With r2SCAN ΔSCF on r2SCAN+rVV10 geometries, we obtain for an Ir atom (bonded to 6 O) of intact adsorbed Ir(acac)3 on bare Ir(111) slab (coverage 0.63 per nm²) (remark: not checked against measurements; less sure for a transition metal in a compound) a core-level Ir 4f7/2 binding-energy shift (relative to Ir bonded to 6 O in gaseous Ir(acac)3, after adding the adsorbate-free surface's work function) of 0.05 eV, an initial-state part of the Ir 4f7/2 shift (relative to Ir bonded to 6 O in gaseous Ir(acac)3, after adding the adsorbate-free surface's work function) of 2.07 eV and a final-state (screening) part of the Ir 4f7/2 shift (relative to Ir bonded to 6 O in gaseous Ir(acac)3, after adding the adsorbate-free surface's work function) of -2.02 eV.